| Crystal | System | Functional | Remark | Average magnitude of the ¹⁷O quadrupole coupling constant C_Q over all O atoms [MHz] | Mean oxygen-17 quadrupolar coupling magnitude C_Q for the 48 atoms with 3 metal nearest neighbours [MHz] | Mean oxygen-17 quadrupolar coupling magnitude C_Q for the 47 atoms with 4 metal nearest neighbours [MHz] |
|---|---|---|---|---|---|---|
| amorphous InGaZnO₄ | 96 O atoms, defect-free, quenched sample 8 | r²SCAN | such values missed their lab check; a learned potential made the glass | 3.61 | 4.60 | 2.55 |